Calculations on CsNaC2 (Pbcm) with hybrid DFT (HSE06) yield a calculated largest energy gap near the Fermi level of 4.551 eV and a calculated E_LUMO − E_HOMO of 4.551 eV.
With r2SCAN+SOC, we obtain for the PtAu3In2 (1 0 0) surface (C2/m, #12) (12.7 Å film) (remark: doubtful: it includes the strain energy of another functional's geometry) a surface energy per unit area of 0.94 J/m².